{"compound": "Zn5SSe2Te2", "space_group": "I-4m2", "system": "(100) surface, 8.2 Å film", "method": "r²SCAN+D4", "electron affinity (EA) [eV]": 3.41}
{"compound": "ZrTa2NbN4", "space_group": "P-6m2, #187", "system": "neutral N monovacancy (VN) (next to 3 Nb and 3 Ta), 32-atom supercell, elemental reference states", "method": "GGA-PBEsol", "energy of formation [eV]": 3.17}
{"compound": "Mg3La2Pd2", "space_group": "C2/m", "system": "(100) surface, 4.8 Å film", "method": "HSE", "D(E) averaged from about 0.2 eV below to about 0.2 eV above EF [states/eV per atom]": 0.745}
{"compound": "La26As13Te12Br", "space_group": "R3, #146", "method": "mBEEF", "D(E) averaged from about 0.4 eV below to about 0.4 eV above EF [states/eV per atom]": 0.520}
{"compound": "Na2NiH4", "space_group": "I4/mmm, #139", "system": "neutral Li in an interstitial position (Li_i), 35-atom supercell, elemental reference states", "method": "r²SCAN+rVV10", "energy of formation [eV]": 1.40}
{"compound": "Y4AsSe3", "space_group": "Pm-3m", "system": "Lu substituting for Y (next to 2 As and 4 Se), 1 in 16", "method": "GGA-PBEsol", "lattice parameter along the a axis [Å]": 5.694, "average bond length at the dopant site (6 nearest neighbors) [Å]": 2.813, "relative change in volume per atom [%]": -0.420}
{"compound": "VPd5Au2", "space_group": "I4/mmm", "method": "r²SCAN", "remark": "doubtful: it includes the strain energy of another functional's geometry", "ΔHf [eV per atom]": -0.18}
{"compound": "Ta4NbC5", "system": "(001) film, about 9 Å thick", "method": "HSE", "remark": "doubtful", "D(E) averaged from about 0.2 eV below to about 0.2 eV above EF [states/eV per atom]": 0.206}
{"compound": "LiGaSeS", "space_group": "I212121", "method": "mBJ", "hole eff. mass (directional harmonic avg.) [m₀]": 0.756, "median photon energy of the optical transitions [eV]": 7.165}
{"compound": "Mn2AgAl3", "space_group": "P4/mmm", "method": "r²SCAN", "D(E) averaged from about 0.4 eV below to about 0.4 eV above EF [states/eV per atom]": 0.410, "spin polarisation near the Fermi level [%]": -10.98, "largest on-site spin moment [μ_B]": 2.861}
{"compound": "TcPdO4", "space_group": "P21/c", "method": "r²SCAN", "D(E) averaged from about 0.4 eV below to about 0.4 eV above EF [states/eV per atom]": 0.494}
{"compound": "AcMnOTe2", "space_group": "C2/m, #12", "system": "neutral H in an interstitial position (H_i), 30 atoms/cell", "method": "HSE", "remark": "not the ground state", "total spin moment per cell [μ_B]": 24.5, "largest on-site spin moment [μ_B]": 4.354}
{"compound": "Rh4Al", "space_group": "I4/m, #87", "system": "(1 1 0) surface plane, 4.2-Å-thick slab", "method": "HSE", "remark": "doubtful: it includes the strain energy of another functional's geometry", "surface energy per unit area [J/m2]": 2.57}
{"compound": "TiSn2S2Se4", "space_group": "C2/m, #12", "system": "two-dimensional structure, 1 ML", "method": "r²SCAN+D3(BJ)", "ΔHf [eV per atom]": -0.65}
{"compound": "AcFI2", "system": "Br atom occupying an I lattice site (BrI) in a sheet, on 1 of 18 sublattice sites", "method": "HSE", "theoretical largest eigenvalue gap in the neighborhood of the Fermi level [eV]": 4.479, "theoretical HOMO-LUMO gap [eV]": 4.479}
{"compound": "ZrSn2Se6", "system": "two-dimensional structure", "method": "HSE", "lattice parameter along the a axis [Å]": 6.636, "vertical height h between the lowest and highest atoms [Å]": 3.128}
{"compound": "ScPt2Ag", "space_group": "I4/mmm", "system": "neutral Ag-on-Pt antisite, 32-atom cell, from the pure elements", "method": "HSE", "remark": "doubtful: it includes the strain energy of another functional's geometry", "energy of formation [eV]": 1.20}
{"compound": "rock-salt NbC", "space_group": "Fm-3m", "system": "N substituting for C, 1 in 27", "method": "r²SCAN+D3(BJ)-ATM", "remark": "doubtful", "ΔE_sub [eV]": -1.23}
{"compound": "CeMo2CSi2", "space_group": "P4/mmm, #123", "system": "neutral Si monovacancy (VSi), 24-atom supercell, elemental reference states", "method": "r²SCAN", "energy of formation [eV]": 2.32}
{"compound": "PtAgO2", "space_group": "C2/m", "method": "HSE", "theoretical minimum direct energy gap [eV]": 1.877}
{"compound": "BaLaZrTiN5", "space_group": "I4/mmm, #139", "method": "r²SCAN+rVV10", "remark": "doubtful: it includes the strain energy of another functional's geometry", "ΔHf [eV per atom]": -1.42}
{"compound": "MgCdZnO3", "space_group": "C2/m, #12", "system": "Ag atom occupying a Mg lattice site (AgMg), on 1 of 6 sublattice sites", "method": "HSE", "theoretical HOMO-LUMO gap [eV]": 1.419, "total spin moment per cell [μ_B]": 1, "largest on-site spin moment [μ_B]": 0.476}
{"compound": "delafossite CuInO2", "space_group": "R-3m, #166", "system": "Si atom occupying an O lattice site (SiO), on 1 of 26 sublattice sites", "method": "PBE0", "theoretical largest eigenvalue gap in the neighborhood of the Fermi level [eV]": 2.175, "theoretical HOMO-LUMO gap [eV]": 2.175, "total spin moment per cell [μ_B]": 2, "largest on-site spin moment [μ_B]": 0.381}
{"compound": "Fe2NiAs", "space_group": "I4/mmm", "system": "(100) surface, 3.5 Å film", "method": "GGA-PBEsol", "workfunction [eV]": 4.39}